BaGaF6 (space group R-3m) | r²SCAN | calculated band gap: 0.00 eV
LaCuGa5 (space group P4/mmm) | r²SCAN | field gradient Vzz (La): 1.67 ×10²¹ V/m² | field gradient's asymmetry (La): 0.00 | quadrupole coupling size (La): 8.31 MHz | highest NQR line (La): 1.78 MHz | field gradient Vzz (Cu): -0.82 ×10²¹ V/m² | field gradient's asymmetry (Cu): 0.00
CsAuSnSe3 (space group C2/m) | r²SCAN+rVV10 | nearest neighbours (Au–Se): 2.42 Å | nearest neighbours (Sn–Se): 2.52 Å | nearest neighbours (Cs–Au): 3.69 Å
Y5Ag4Al (space group P4/mmm) | r²SCAN | permittivity at 633 nm (ε1): -3.8 | permittivity at 633 nm (ε2): 13